First-principles data

According to DFT (PBEsol), Ti2HfCN2 (space group P3m1) has a mass density of 8.473 g/cm³, an average nearest-neighbor distance ⟨d_NN⟩ of 2.151 Å, a unit cell dimension a of 3.082 Å, a unit cell dimension c of 7.488 Å and an average of the 6 shortest interatomic distances from the Ti site of 2.146 Å.

According to DFT (PBEsol), C15 Mg2La has a DOS near E_F (about ±0.2 eV) of 0.933 states/eV per atom, an orientationally averaged unscreened plasma frequency of 3.512 eV and a product of resistivity and electron mean free path, averaged over directions of 15.47 10⁻¹⁶ Ω m².